Q: What does harmonic transition-state theory on r2SCAN+rVV10//rev-vdW-DF2 give for the reaction NiCp(NO)* → Ni(cyclo[CCHCHCHCH])(NO)* + H* on Al-terminated NiAl(100) (remark: the same calculation in rev-vdW-DF2 missed its lab check on barriers; it probably has a faster way to split)?
A: The log10 of the reactive sticking probability at 300 °C is 0.0.

Q: What does HSE06 ΔSCF on r2SCAN geometries give for a lead-on-zinc substitution (Pb_Zn) in sphalerite (ZnS) (charge 0, atom: Zn with 4 S at 2.33 to 2.34 Å, 5.4 Å from the defect) (remark: such values missed their lab check, which had only other elements)?
A: The Zn 2p core-level shift relative to the perfect crystal is 0.03 eV.

Q: What does HSE06 on r2SCAN geometries give for an O atom (bonded to 4 In; 2.93 Å from the defect) at an O vacancy with one H 2.1 Å away (charge -1; as H on metal; the missing O was bonded to 3 In; the metals nearest to the vacant site are In at 1.7 Å, In at 1.8 Å, In at 2.2 Å, In at 3.6 Å and In at 3.9 Å) in amorphous In-Zn oxide (In:Zn = 5:1) (remark: such values missed their lab check; a learned potential made the glass; the structure isn't a minimum in HSE06; metals trap two of the electrons, and in HSE06 such forms are almost never as stable as charge +1)?
A: The ¹⁷O quadrupole coupling C_Q (eQV_zz/h) is 1.76 MHz.

Task: estimate the r2SCAN ΔSCF on r2SCAN+rVV10 geometries result for a Si atom (in SiH3; bonded to 3 H, and to O of the surface) of the adsorbed product of the step O-H* + SiH3(NiPr2) → O-SiH3* + HNiPr2 on hydroxylated hexagonal La2O3(0001), with 10.0 OH per nm² (coverage 0.83 per nm²) (remark: not checked against measurements; one of several forms of this termination; the surface is metastable, as it has a lower form; the product may have lower forms; a little less sure, as it converged slowly).
Answer: Si 2p3/2 core-electron binding energy shift (ΔCEBE) relative to Si attached to 3 H and N in an isolated SiH3(NiPr2) molecule -1.28 eV and ΔEFS(Si 2p3/2) vs. Si(3 H, N) in SiH3(NiPr2)(g) -0.95 eV

Q: What does RPBE//rev-vdW-DF2 give for atomic I adsorbed on Al-terminated θ-CuAl2(001) precovered with 6.2 C2H5 per nm² (slab cell with a surface area of 1.46 nm²) (remark: the same calculation in rev-vdW-DF2 missed its lab check on clean surfaces; the surface itself rearranges; the layer has a lower arrangement that the search missed)?
A: The binding energy to the surface (negative if bound) is -1.02 eV and the weakening of adsorption relative to the clean surface (positive if weaker) is 1.36 eV.

Task: estimate the harmonic transition-state theory on r2SCAN+rVV10//rev-vdW-DF2 result for the dissociation of adsorbed Pt(CH3)2(CO)2 into adsorbed Pt(CH2)(CH3)(CO)2 and adsorbed H on the Si-terminated (011) surface of PtSi (b < a < c setting) precovered with 17.7 Pt per nm² (slab cell with a surface area of 1.58 nm²) (remark: the same calculation in rev-vdW-DF2 missed its lab check on clean surfaces' barriers; the surface itself rearranges; only an estimate, as no saddle converged; may be too fast, as any rise to the separated fragments isn't counted).
Answer: log10 of the reactive sticking probability at 300 °C 0.0

Task: estimate the HSE06 result for V_O + N near the interface of a-Al2O3 on a-InGaZnO4 (a-InGaZnO4 side of interface 2, d = 6.6 Å) (remark: one site in one model; includes a wider rearrangement of the stack; not checked against measurements).
Answer: binding energy of N relative to a free N atom (positive if bound), charge state 0 before and after binding 3.04 eV and binding energy of N relative to a free N atom (positive if bound), Fermi level at the CBM of amorphous InGaZnO4 4.65 eV

Task: estimate the RPBE//r2SCAN+rVV10 result for the reaction Sn* + PMe3(g) → Sn(PMe3)* at a top Sn atom (originally bonded to 5 O and 1 F) on fluorine-terminated rutile SnO2(110) at 9.3 F nm⁻² (1.29 nm² slab cell) (remark: not checked against measurements; a state may be metastable; sensitive to the slab's thickness).
Answer: energy change on ligand uptake 0.98 eV